First-principles data

Calculations on monoclinic yttrium oxyorthogermanate (C2/c) with DFT-r2SCAN yield a net magnetization of 0.00 μB/atom.
Calculations on Cd2SeS (R3m) with DFT-r2SCAN yield a net magnetization of 0.00 μB/atom.